Computed values

Y3BiSe4F4 in P3m1 by r2SCAN+rVV10+SOC → mean electron mass 0.47 electron masses